r²SCANh run on Sc2SnTe4 [C2/m] finished: calculated min. direct gap = 1.10 eV, density = 5.27 g/cm^3, energy above the convex hull of competing phases = 35 meV/atom